formula & system & method & remark & result \\
\hline
amorphous In-Ga oxide (In:Ga = 1:2) & O atom (bonded to 1 In and 2 Ga; 2.98 Å from the defect) at an O vacancy (charge +2; the missing O was bonded to 2 In and 1 Ga; nearest metals Ga at 2.1 Å, In at 2.2 Å, In at 2.4 Å, Ga at 2.9 Å and Ga at 3.4 Å) & r2SCAN & such values missed their lab check; a learned potential made the glass & nuclear quadrupole coupling constant C_Q of ¹⁷O 6.19 MHz; EFG asymmetry parameter η 0.43 \\
amorphous In-Ga-Zn-O (In:Ga:Zn = 3:1:1) & O atom (bonded to 4 In; 2.62 Å from the defect) at an O vacancy holding one H (charge +1; as H on metal; the missing O was bonded to 2 In and 2 Zn; nearest metals Zn at 1.5 Å, In at 2.2 Å, In at 2.3 Å, Zn at 2.3 Å and Zn at 3.4 Å) & r2SCAN & such values missed their lab check; a learned potential made the glass; the sign means little, as η is near 1 & nuclear quadrupole coupling constant C_Q of ¹⁷O 1.55 MHz; EFG asymmetry parameter η 0.94 \\
amorphous In$_2$O$_3$ & O atom (bonded to 4 In; 2.58 Å from the defect) at interstitial H (charge -1; as H on metal; nearest metals In at 1.8 Å, In at 2.0 Å, In at 2.9 Å, In at 3.1 Å and In at 3.1 Å) & LAK on r2SCAN geometries & such values missed their lab check; a learned potential made the glass; usually not the lowest form at this charge; includes a lasting rearrangement of the glass & nuclear quadrupole coupling constant C_Q of ¹⁷O 1.71 MHz \\
amorphous In-Ga-Zn-O (In:Ga:Zn = 1:2:1) & O atom (neighbours Ga at 1.85 Å (which has 4 O), Zn at 1.92 Å (4 O), In at 2.06 Å (4 O); 3.04 Å from the defect) at an O vacancy holding one H (charge +1; as H on metal; the missing O was bonded to 1 In, 1 Ga and 1 Zn; nearest metals Zn at 2.0 Å, Ga at 2.0 Å, In at 2.9 Å, Ga at 3.1 Å and Ga at 3.2 Å) & LAK on r2SCAN geometries & such values missed their lab check; a learned potential made the glass & nuclear quadrupole coupling constant C_Q of ¹⁷O 5.47 MHz; EFG asymmetry parameter η 0.62 \\
amorphous In-Ga-O with In:Ga = 2:1 & O atom (neighbours Ga at 1.82 Å (which has 5 O), In at 2.09 Å (5 O), In at 2.31 Å (6 O); 2.55 Å from the defect) at interstitial H (charge -1; as H on metal; nearest metals Ga at 1.7 Å, In at 1.9 Å, Ga at 3.0 Å, In at 3.2 Å and In at 3.4 Å) & LAK on r2SCAN geometries & such values missed their lab check; a learned potential made the glass; the structure isn't a minimum in HSE06; usually not the lowest form at this charge & nuclear quadrupole coupling constant C_Q of ¹⁷O 5.04 MHz; EFG asymmetry parameter η 0.36 \\
amorphous In-Ga-O with In:Ga = 3:1 & O atom (bonded to 1 In and 2 Ga at 1.81 to 2.13 Å), defect-free, quenched sample 8 & HSE06 on r2SCAN geometries & such values missed their lab check; a learned potential made the glass & nuclear quadrupole coupling constant C_Q of ¹⁷O 6.33 MHz \\
amorphous In-Ga-Zn oxide (In:Ga:Zn = 1:3:2) & O atom (bonded to 2 Ga and 1 Zn; 3.28 Å from the defect) at an O vacancy with one H 2.6 Å away (charge -1; as H on metal; the missing O was bonded to 1 Ga and 3 Zn; the metals nearest to the vacant site are Ga at 1.5 Å, Zn at 1.7 Å, Zn at 1.8 Å, Zn at 3.0 Å and Ga at 3.3 Å) & LAK on r2SCAN geometries & such values missed their lab check; a learned potential made the glass; metals trap two of the electrons, and in HSE06 such forms are almost never as stable as charge +1 & nuclear quadrupole coupling constant C_Q of ¹⁷O 5.51 MHz \\
amorphous In-Zn-O with In:Zn = 1:5 & O atom (bonded to 1 In and 3 Zn; 3.76 Å from the defect) at interstitial H (charge -1; as a hydroxyl; nearest metals Zn at 2.3 Å, Zn at 2.3 Å, Zn at 2.5 Å, Zn at 2.5 Å and In at 2.6 Å) & r2SCAN & such values missed their lab check; a learned potential made the glass; it may ionize in a larger cell; metals trap two of the electrons, and in HSE06 such forms are almost never as stable as charge +1 & nuclear quadrupole coupling constant C_Q of ¹⁷O -3.26 MHz; EFG asymmetry parameter η 0.36 \\
amorphous Ga2O3 & O atom (bonded to 3 Ga; 2.94 Å from the defect) at an O vacancy holding two H (charge +2; as one H on metal and a hydroxyl; the missing O was bonded to 3 Ga; nearest metals Ga at 1.8 Å, Ga at 1.9 Å, Ga at 2.3 Å, Ga at 3.0 Å and Ga at 3.7 Å) & LAK on r2SCAN geometries & such values missed their lab check; a learned potential made the glass & nuclear quadrupole coupling constant C_Q of ¹⁷O 5.78 MHz \\
amorphous In-Zn-O with In:Zn = 1:2 & O atom (bonded to 1 In and 3 Zn; 3.26 Å from the defect) at an O vacancy (charge 0; the missing O was bonded to 4 Zn; nearest metals Zn at 1.4 Å, Zn at 1.6 Å, Zn at 1.7 Å, Zn at 2.3 Å and Zn at 3.1 Å) & LAK on r2SCAN geometries & such values missed their lab check; a learned potential made the glass & nuclear quadrupole coupling constant C_Q of ¹⁷O 3.06 MHz \\
amorphous InGaZnO$_4$ & O atom (bonded to 3 Ga; 3.51 Å from the defect) at an O vacancy holding one H (charge -1; as H on metal; the missing O was bonded to 3 In; nearest metals In at 1.7 Å, In at 1.8 Å, In at 2.2 Å, Zn at 3.1 Å and In at 3.2 Å) & r2SCAN & such values missed their lab check; a learned potential made the glass; it may ionize in a larger cell; metals trap two of the electrons, and in HSE06 such forms are almost never as stable as charge +1 & nuclear quadrupole coupling constant C_Q of ¹⁷O 6.00 MHz; EFG asymmetry parameter η 0.32 \\
amorphous Ga-Zn oxide (Ga:Zn = 1:5) & O atom (of a hydroxyl; neighbours Zn at 2.02 Å (which has 4 O), Zn at 2.06 Å (4 O), Zn at 2.07 Å (2 O); H at 1.017 Å; 1.02 Å from the defect) at interstitial H (charge -1; as a hydroxyl; nearest metals Zn at 2.5 Å, Zn at 2.5 Å, Zn at 2.6 Å, Zn at 2.6 Å and Zn at 2.9 Å) & LAK on r2SCAN geometries & such values missed their lab check; a learned potential made the glass; it may ionize in a larger cell; metals trap two of the electrons, and in HSE06 such forms are almost never as stable as charge +1; includes a lasting rearrangement of the glass; the sign means little, as η is near 1 & nuclear quadrupole coupling constant C_Q of ¹⁷O -2.81 MHz; EFG asymmetry parameter η 0.97 \\
amorphous In-Ga-Zn-O (In:Ga:Zn = 1:4:1) & O atom (bonded to 2 Ga and 1 Zn; 2.26 Å from the defect) at interstitial H (charge +1; as a hydroxyl; nearest metals Ga at 2.4 Å, Ga at 2.6 Å, In at 2.6 Å, Zn at 2.8 Å and In at 3.3 Å) & HSE06 on r2SCAN geometries & such values missed their lab check; a learned potential made the glass; includes a lasting rearrangement of the glass & nuclear quadrupole coupling constant C_Q of ¹⁷O 3.83 MHz \\
amorphous In-Zn oxide (In:Zn = 2:1) & O atom (bonded to 4 In at 2.07 to 2.34 Å), defect-free, quenched sample 8 & HSE06 on r2SCAN geometries & such values missed their lab check; a learned potential made the glass & nuclear quadrupole coupling constant C_Q of ¹⁷O 3.13 MHz \\
amorphous In-Ga-Zn-O (In:Ga:Zn = 10:1:1) & O atom (bonded to 2 In, 1 Ga and 1 Zn at 1.87 to 2.55 Å), defect-free, quenched sample 7 & r2SCAN & such values missed their lab check; a learned potential made the glass & nuclear quadrupole coupling constant C_Q of ¹⁷O -1.62 MHz; EFG asymmetry parameter η 0.33 \\
amorphous In-Zn-O with In:Zn = 1:3 & O atom (bonded to 1 In and 3 Zn; 3.43 Å from the defect) at interstitial H (charge -1; as a hydroxyl; nearest metals In at 2.4 Å, In at 2.5 Å, Zn at 2.6 Å, Zn at 2.8 Å and In at 3.0 Å) & HSE06 on r2SCAN geometries & such values missed their lab check; a learned potential made the glass; it may ionize in a larger cell; metals trap two of the electrons, and in HSE06 such forms are almost never as stable as charge +1 & nuclear quadrupole coupling constant C_Q of ¹⁷O 1.29 MHz \\
amorphous In-Ga-Zn-O (In:Ga:Zn = 2:3:1) & O atom (bonded to 2 Ga and 1 Zn; to 3 Ga and 1 Zn without the defect; 3.29 Å from the defect) at interstitial H (charge -1; as H on metal; nearest metals Zn at 1.6 Å, Ga at 1.7 Å, Ga at 3.2 Å, Ga at 3.5 Å and Zn at 3.6 Å) & r2SCAN & such values missed their lab check; a learned potential made the glass; usually not the lowest form at this charge; the sign means little, as η is near 1 & nuclear quadrupole coupling constant C_Q of ¹⁷O 3.74 MHz; EFG asymmetry parameter η 0.94 \\
amorphous In-Ga-O with In:Ga = 1:5 & O atom (bonded to 3 Ga; 3.37 Å from the defect) at an O vacancy (charge 0; the missing O was bonded to 3 Ga; nearest metals Ga at 1.5 Å, Ga at 2.0 Å, Ga at 2.1 Å, In at 3.5 Å and Ga at 3.7 Å) & LAK on r2SCAN geometries & such values missed their lab check; a learned potential made the glass & nuclear quadrupole coupling constant C_Q of ¹⁷O 5.89 MHz \\
amorphous In-Ga-Zn-O (In:Ga:Zn = 1:3:6) & O atom (bonded to 3 Zn; 3.55 Å from the defect) at interstitial H (charge -1; as a hydroxyl; nearest metals Ga at 2.3 Å, Zn at 2.3 Å, Zn at 2.6 Å, Zn at 2.7 Å and Zn at 2.8 Å) & LAK on r2SCAN geometries & such values missed their lab check; a learned potential made the glass; metals trap two of the electrons, and in HSE06 such forms are almost never as stable as charge +1; the sign means little, as η is near 1 & nuclear quadrupole coupling constant C_Q of ¹⁷O -2.80 MHz \\
amorphous Ga-Zn oxide (Ga:Zn = 1:2) & O atom (bonded to 2 Ga and 2 Zn; 3.04 Å from the defect) at an O vacancy holding one H (charge +1; as H on metal; the missing O was bonded to 2 Ga and 1 Zn; nearest metals Zn at 1.9 Å, Ga at 2.0 Å, Ga at 2.4 Å, Zn at 3.2 Å and Ga at 3.3 Å) & HSE06 on r2SCAN geometries & such values missed their lab check; a learned potential made the glass; the sign means little, as η is near 1 & nuclear quadrupole coupling constant C_Q of ¹⁷O -2.16 MHz \\
amorphous Ga-Zn oxide (Ga:Zn = 2:1) & O atom (bonded to 2 Ga and 2 Zn at 1.87 to 2.23 Å), defect-free, quenched sample 7 & r2SCAN & such values missed their lab check; a learned potential made the glass & nuclear quadrupole coupling constant C_Q of ¹⁷O -3.75 MHz; EFG asymmetry parameter η 0.52 \\
amorphous In-Ga-Zn-O (In:Ga:Zn = 2:1:1) & O atom (bonded to 1 In, 1 Ga and 1 Zn; to 1 In, 1 Ga and 2 Zn without the defect; 2.63 Å from the defect) at an O vacancy (charge +2; the missing O was bonded to 3 In and 1 Zn; nearest metals In at 2.2 Å, In at 2.4 Å, In at 2.4 Å, Zn at 2.9 Å and Ga at 3.5 Å) & HSE06 on r2SCAN geometries & such values missed their lab check; a learned potential made the glass; includes a lasting rearrangement of the glass & nuclear quadrupole coupling constant C_Q of ¹⁷O 5.37 MHz \\
amorphous In-Ga-Zn-O (In:Ga:Zn = 2:1:3) & O atom (bonded to 2 In and 2 Ga; 3.21 Å from the defect) at an O vacancy (charge 0; the missing O was bonded to 1 In and 3 Zn; nearest metals In at 1.4 Å, Zn at 1.9 Å, Zn at 2.0 Å, Zn at 2.2 Å and Zn at 3.2 Å) & LAK on r2SCAN geometries & such values missed their lab check; a learned potential made the glass & nuclear quadrupole coupling constant C_Q of ¹⁷O -3.32 MHz \\
amorphous In-Zn oxide (In:Zn = 5:1) & O atom (bonded to 4 In; 2.80 Å from the defect) at an O vacancy (charge 0; the missing O was bonded to 2 In and 1 Zn; nearest metals In at 1.2 Å, In at 2.1 Å, Zn at 2.2 Å, Zn at 3.1 Å and In at 3.4 Å) & LAK on r2SCAN geometries & such values missed their lab check; a learned potential made the glass & nuclear quadrupole coupling constant C_Q of ¹⁷O 2.11 MHz \\
amorphous In-Ga-Zn-O (In:Ga:Zn = 3:2:1) & O atom (bonded to 2 In and 2 Ga; 2.59 Å from the defect) at an O vacancy holding one H (charge +1; as H on metal; the missing O was bonded to 2 In, 1 Ga and 1 Zn; nearest metals Ga at 1.8 Å, Zn at 2.1 Å, In at 2.2 Å, In at 2.5 Å and In at 3.4 Å) & HSE06 on r2SCAN geometries & such values missed their lab check; a learned potential made the glass & nuclear quadrupole coupling constant C_Q of ¹⁷O -2.04 MHz \\
amorphous Ga-Zn-O with Ga:Zn = 5:1 & O atom (bonded to 3 Ga; 2.77 Å from the defect) at interstitial H (charge -1; as H on metal; nearest metals Ga at 1.6 Å, Zn at 1.9 Å, Ga at 3.0 Å, Ga at 3.2 Å and Ga at 3.2 Å) & LAK on r2SCAN geometries & such values missed their lab check; a learned potential made the glass; usually not the lowest form at this charge & nuclear quadrupole coupling constant C_Q of ¹⁷O 4.19 MHz \\
amorphous In-Ga-Zn-O (In:Ga:Zn = 5:1:3) & O atom (bonded to 2 In and 1 Zn; to 2 In and 2 Zn without the defect; 2.73 Å from the defect) at an O vacancy holding one H (charge -1; as H on metal; the missing O was bonded to 1 In, 1 Ga and 1 Zn; nearest metals Zn at 1.5 Å, In at 2.1 Å, Ga at 2.5 Å, Zn at 3.3 Å and Zn at 3.4 Å) & LAK on r2SCAN geometries & such values missed their lab check; a learned potential made the glass; it may ionize in a larger cell; metals trap two of the electrons, and in HSE06 such forms are almost never as stable as charge +1 & nuclear quadrupole coupling constant C_Q of ¹⁷O 5.47 MHz \\
amorphous In-Ga-Zn oxide (In:Ga:Zn = 2:1:2) & O atom (bonded to 3 In and 1 Zn; 3.79 Å from the defect) at interstitial H (charge +1; as a hydroxyl; nearest metals Zn at 2.4 Å, Zn at 2.4 Å, In at 2.5 Å, In at 2.6 Å and Ga at 2.7 Å) & LAK on r2SCAN geometries & such values missed their lab check; a learned potential made the glass & nuclear quadrupole coupling constant C_Q of ¹⁷O 2.26 MHz \\
amorphous In-Ga-Zn oxide (In:Ga:Zn = 5:1:6) & O atom (bonded to 3 In and 1 Zn at 2.01 to 2.36 Å), defect-free, quenched sample 7 & r2SCAN & such values missed their lab check; a learned potential made the glass & nuclear quadrupole coupling constant C_Q of ¹⁷O -1.63 MHz; EFG asymmetry parameter η 0.24 \\
amorphous In-Ga-Zn-O (In:Ga:Zn = 1:1:4) & O atom (bonded to 1 Ga and 2 Zn; 1.94 Å from the defect) at interstitial H (charge -1; as a hydroxyl; nearest metals Zn at 2.5 Å, Zn at 2.5 Å, Zn at 2.5 Å, Zn at 2.8 Å and Ga at 3.2 Å) & LAK on r2SCAN geometries & such values missed their lab check; a learned potential made the glass; it may ionize in a larger cell; metals trap two of the electrons, and in HSE06 such forms are almost never as stable as charge +1 & nuclear quadrupole coupling constant C_Q of ¹⁷O 2.87 MHz \\
amorphous Ga-Zn-O with Ga:Zn = 1:1 & O atom (bonded to 2 Ga and 1 Zn; 3.36 Å from the defect) at an O vacancy (charge 0; the missing O was bonded to 4 Zn; nearest metals Zn at 1.8 Å, Zn at 1.8 Å, Zn at 1.9 Å, Zn at 3.0 Å and Ga at 3.3 Å) & HSE06 on r2SCAN geometries & such values missed their lab check; a learned potential made the glass & nuclear quadrupole coupling constant C_Q of ¹⁷O 4.83 MHz \\